| compound | space group | theory | result | experimental value |
|---|---|---|---|---|
| heterosite iron phosphate | - | r2SCAN+U | density ρ 3.64 g/cm^3 | density 3.69 g/cm³ (η, crystal structure) |
| Ni<sub>5</sub>Pt<sub>2</sub> | #123 | DFT-r2SCAN | density ρ 13.40 g/cm^3; signed distance to the hull of all other phases (positive above) 10 meV atom⁻¹; E<sub>coh</sub> 5.03 eV per atom; density of states at the Fermi level 1.25 per eV per atom | - |
| YRhGe<sub>2</sub> | #71 | DFT-r2SCAN | density ρ 7.44 g/cm^3; signed distance to the hull of all other phases (positive above) -13 meV atom⁻¹; E<sub>coh</sub> 5.23 eV per atom; density of states at the Fermi level 0.25 per eV per atom | - |
| CuIn<sub>3</sub>P<sub>2</sub>Te<sub>2</sub> | #115 | DFT-r2SCAN | density ρ 5.39 g/cm^3; signed distance to the hull of all other phases (positive above) 12 meV atom⁻¹; E<sub>coh</sub> 3.16 eV per atom | - |